PBEsol + Landauer transport run on the Σ11 (113)[1-10] symmetric tilt grain boundary in fcc Cu (remark: the same calculation in r2SCAN missed its lab check) finished: specific resistance = 0.0650 fΩ m², average reflection probability R = 6.88 %, areal Landauer conductance = 1.058 ×10¹⁵ S/m²
LAK + Landauer transport run on the Σ75 (7-51)[11-2] symmetric tilt grain boundary in rock-salt ZrN (remark: the same calculation in r2SCAN missed its lab check on pure metals' clean boundaries) finished: specific resistance = 1.16 fΩ m², average reflection probability R = 56.7 %, areal Landauer conductance = 0.4898 ×10¹⁵ S/m²
r2SCAN + Landauer transport run on Σ25 (430)[001] symmetric tilt grain boundary in bcc Nb (remark: this method missed its lab check) finished: specific resistance = 0.473 fΩ m², average reflection probability R = 47.1 %, areal Landauer conductance = 0.9955 ×10¹⁵ S/m²
PBEsol + Landauer transport run on (33-67)[1-100] STGB in hcp Ru (remark: the same calculation in r2SCAN missed its lab check) finished: specific resistance = 0.554 fΩ m², average reflection probability R = 48.5 %, areal Landauer conductance = 0.8759 ×10¹⁵ S/m²
PBEsol + SOC + Landauer transport run on the Σ17 (223)[1-10] symmetric tilt grain boundary in fcc Ir (remark: the same calculation in r2SCAN missed its lab check) finished: specific resistance = 0.557 fΩ m², average reflection probability R = 50.8 %, areal Landauer conductance = 0.9124 ×10¹⁵ S/m²
PBEsol + Landauer transport run on the fcc Rh(111) / 4 atomic planes of fcc Al(111) / fcc Rh(111) junction, listed from the bottom up, strained by up to 3.2%, close-packed rows parallel, the two leads aligned (remark: the same calculation in r2SCAN missed its lab check on sharp joins of pure metals; an idealized interface) finished: specific resistance = 0.928 fΩ m², average reflection probability R = 66.8 %, areal Landauer conductance = 0.7200 ×10¹⁵ S/m²
PBEsol + SOC + Landauer transport run on Σ9 (114)[1-10] symmetric tilt grain boundary in bcc Ta (remark: the same calculation in r2SCAN missed its lab check; may include another fault beside the boundary; may depend on the cell's size) finished: specific resistance = 1.19 fΩ m², average reflection probability R = 68.2 %, areal Landauer conductance = 0.5718 ×10¹⁵ S/m²
r2SCAN + Landauer transport run on Mo-Mo contact between bcc (110) faces with interfacial H at 7.1 at/nm², from bottom to top, no twist between close-packed directions (remark: this method missed its lab check on sharp joins of pure metals; an idealized interface) finished: specific resistance = 0.247 fΩ m², average reflection probability R = 22.2 %, areal Landauer conductance = 0.9006 ×10¹⁵ S/m²
r2SCAN + Landauer transport run on the hcp Ru(0001) / CsCl-type OsSi(110) junction, listed from the bottom up, matched at 15:8 surface cells, strained by up to 1.2%, close-packed rows parallel (remark: this method missed its lab check on sharp joins of pure metals; an idealized interface) finished: specific resistance = 4.12 fΩ m², average probability that an electron coming from the lower Ru is reflected = 89.1 %, average reflection probability of electrons arriving from the overlying OsSi = 60.7 %, areal Landauer conductance = 0.1817 ×10¹⁵ S/m²
r2SCAN + Landauer transport run on Σ3 (11-1)/(-1-15)[1-10] asymmetric tilt grain boundary in rock-salt TiC (remark: this method missed its lab check on pure metals' clean boundaries; may not be converged) finished: specific resistance = 30.7 fΩ m², ⟨R⟩ for electrons impinging from the (11-1) grain = 91.1 %, ⟨R⟩ for electrons impinging from the (-1-15) grain = 90.6 %, areal Landauer conductance = 0.02956 ×10¹⁵ S/m²
PBEsol + Landauer transport run on D023 Al3Zr(114) / 7 atomic planes of N-terminated rock-salt TiN(111) / D023 Al3Zr(114) junction, aligned leads, parallel close-packed directions, layers given bottom to top with 1, 8 and 1 surface cells, strained no more than 3.6% (remark: the same calculation in r2SCAN missed its lab check on sharp joins of pure metals; an idealized interface) finished: specific resistance = 3.68 fΩ m², average reflection probability R = 58.2 %, areal Landauer conductance = 0.1581 ×10¹⁵ S/m²
LAK + Landauer transport run on the Σ59 (553)[1-10] symmetric tilt grain boundary in rock-salt HfN (remark: the same calculation in r2SCAN missed its lab check on pure metals' clean boundaries; a lower structure may exist; may depend on the cell's size) finished: specific resistance = 3.82 fΩ m², average reflection probability R = 81.7 %, areal Landauer conductance = 0.2136 ×10¹⁵ S/m²
PBEsol + Landauer transport run on the Al-terminated θ-CuAl2(110) / 4 atomic planes of hcp Ru(0001) / Al-terminated θ-CuAl2(110) junction, listed from the bottom up, matched at 1:3:1 surface cells, strained by up to 3.1%, close-packed rows parallel (remark: the same calculation in r2SCAN missed its lab check on sharp joins of pure metals; an idealized interface; may not be converged) finished: specific resistance = 2.09 fΩ m², average reflection probability R = 65.7 %, areal Landauer conductance = 0.3145 ×10¹⁵ S/m²
PBEsol + SOC + Landauer transport run on Σ25 (534)[11-2] symmetric tilt grain boundary in bcc W (remark: the same calculation in r2SCAN missed its lab check) finished: specific resistance = 1.43 fΩ m², average reflection probability R = 52.9 %, areal Landauer conductance = 0.3709 ×10¹⁵ S/m²
r2SCAN + Landauer transport run on the bcc Mo(110) / 3 atomic planes of Ta-terminated rock-salt TaN(111) / CsCl-type NiAl(110) junction, listed from the bottom up, matched at 6:5:4 surface cells, strained by up to 3.6%, each crystal's close-packed rows turned from the last one's by 19° then 25° (remark: this method missed its lab check on sharp joins of pure metals; an idealized interface) finished: specific resistance = 2.08 fΩ m², average probability that an electron coming from the lower Mo is reflected = 70.1 %, average reflection probability of electrons arriving from the overlying NiAl = 68.5 %, areal Landauer conductance = 0.3339 ×10¹⁵ S/m²
PBEsol + Landauer transport run on antiphase boundary in CsCl-type ScAl (plane (1 1 0), displacement 1/2[1 -1 1]) (remark: the same calculation in r2SCAN missed its lab check on pure metals' clean boundaries) finished: specific resistance = 4.09 fΩ m², average reflection probability R = 61.1 %, areal Landauer conductance = 0.1495 ×10¹⁵ S/m²
PBEsol + Landauer transport run on the hcp Ru(0001) / 15 atomic planes of N-terminated rock-salt TiN(111) / hcp Ru(0001) junction, listed from the bottom up, matched at 9:7:9 surface cells, strained by up to 1.6%, each crystal's close-packed rows turned from the last one's by 19° then 19° (remark: the same calculation in r2SCAN missed its lab check on sharp joins of pure metals; an idealized interface) finished: specific resistance = 2.05 fΩ m², average reflection probability R = 77.7 %, areal Landauer conductance = 0.3793 ×10¹⁵ S/m²
PBEsol + Landauer transport run on Σ5 (310)[001] symmetric tilt grain boundary in fluorite NiSi2 (remark: the same calculation in r2SCAN missed its lab check on pure metals' clean boundaries) finished: specific resistance = 3.51 fΩ m², average reflection probability R = 66.3 %, areal Landauer conductance = 0.1889 ×10¹⁵ S/m²
LAK + Landauer transport run on hcp Ru(0001) / B20 PdAl(001) junction, written bottom/top, 15:4 surface unit cells matched, mismatch strain up to 1%, each crystal twisted by 7° from the previous one (close-packed rows) (remark: the same calculation in r2SCAN missed its lab check on sharp joins of pure metals; an idealized interface) finished: specific resistance = 3.55 fΩ m², average probability that an electron coming from the lower Ru is reflected = 88.3 %, average reflection probability of electrons arriving from the overlying PdAl = 52.7 %, areal Landauer conductance = 0.1985 ×10¹⁵ S/m²
LAK + Landauer transport run on W2N (fcc metal with ordered N in half of its octahedral holes)(001) / bcc Mo(110) junction, written bottom/top, 3:8 surface unit cells matched, mismatch strain up to 2%, each crystal twisted by 8° from the previous one (close-packed rows) (remark: the same calculation in r2SCAN missed its lab check on sharp joins of pure metals; an idealized interface; may not be converged; a lower structure may exist) finished: specific resistance = 3.33 fΩ m², mean electron reflection probability 1 − ⟨T⟩, incident from the bottom W2N lead = 68.9 %, mean electron reflectivity seen from the upper Mo = 80.0 %, areal Landauer conductance = 0.2234 ×10¹⁵ S/m²
r2SCAN + Landauer transport run on (105)[010] symmetric tilt GB in C11b-structure WSi2 (remark: this method missed its lab check on pure metals' clean boundaries; sensitive to the cell, as the crystal has few channels; may not be converged) finished: specific resistance = 7.77 fΩ m², average reflection probability R = 54.4 %, areal Landauer conductance = 0.06997 ×10¹⁵ S/m²
PBEsol + SOC + Landauer transport run on bcc W(110) / Mo-terminated A15 Mo3Si(001) junction, written bottom/top, 20:6 surface unit cells matched, mismatch strain up to 1.7%, each crystal twisted by 10° from the previous one (close-packed rows) (remark: the same calculation in r2SCAN missed its lab check on sharp joins of pure metals; an idealized interface; may not be converged; a lower structure may exist) finished: specific resistance = 1.81 fΩ m², average probability that an electron coming from the lower W is reflected = 57.3 %, average reflection probability of electrons arriving from the overlying Mo3Si = 59.0 %, areal Landauer conductance = 0.3218 ×10¹⁵ S/m²
r2SCAN + Landauer transport run on the Σ11 (441)/(-2-25)[1-10] asymmetric tilt grain boundary in CsCl-type NiAl (remark: this method missed its lab check on pure metals' clean boundaries) finished: specific resistance = 0.738 fΩ m², ⟨R⟩ for electrons impinging from the (441) grain = 43.6 %, ⟨R⟩ for electrons impinging from the (-2-25) grain = 43.1 %, areal Landauer conductance = 0.5868 ×10¹⁵ S/m²
r2SCAN + Landauer transport run on the Σ3 (331)/(5 5 11)[1-10] asymmetric tilt grain boundary in fcc Rh (remark: this method missed its lab check) finished: specific resistance = 0.192 fΩ m², ⟨R⟩ for electrons impinging from the (331) grain = 30.1 %, ⟨R⟩ for electrons impinging from the (5 5 11) grain = 31.4 %, areal Landauer conductance = 1.598 ×10¹⁵ S/m²